Calculated properties

Q: What does HISS give for rhombohedral Y2Hf3Zn2 (#160)?
A: The electronic density of states near the Fermi level (within about 0.4 eV) is 0.519 states/eV per atom.

Task: estimate the r²SCAN+SOC result for substitutional Sb on the Ta site in tetragonal Ta4N5 (#87) (1 in 16).
Answer: electronic density of states near the Fermi level (within about 0.4 eV) 0.187 states/eV per atom

Task: estimate the optB88-vdW result for a neutral native C interstitial in rhombohedral Zr6CO (#155) (32-atom cell).
Answer: electronic density of states near the Fermi level (within about 0.4 eV) 0.846 states/eV per atom

Task: estimate the HSE result for a neutral Ti-on-La antisite in tetragonal LaTiSb2 (#129) (32-atom cell).
Answer: electronic density of states near the Fermi level (within about 0.4 eV) 0.527 states/eV per atom

Q: What does r²SCAN give for substitutional Au on the Mg site in cubic ordered Mg0.5Zn0.5Ag (#225) (1 in 8)?
A: The electronic density of states near the Fermi level (within about 0.4 eV) is 0.274 states/eV per atom.

Task: estimate the HSE result for Sb substituting for Ge (site 3 of 4) in GeSiC (P1) (1 in 8).
Answer: electronic density of states near the Fermi level (within about 0.4 eV) 0.080 states/eV per atom

Q: What does r²SCAN+rVV10 give for a neutral Cr-on-Ti antisite (site 3 of 4) in monoclinic WTi8CrC10 (#12) (40-atom cell)?
A: The electronic density of states near the Fermi level (within about 0.4 eV) is 0.249 states/eV per atom, the near-EF spin polarization is 19.09 %, the total spin magnetic moment of the cell is 6.478 Bohr magnetons and the highest spin moment of any atom is 2.124 Bohr magnetons.

Task: estimate the HSE result for Zn substituting for Ga in AuGa (Pnma) (1 in 16).
Answer: electronic density of states near the Fermi level (within about 0.4 eV) 0.217 states/eV per atom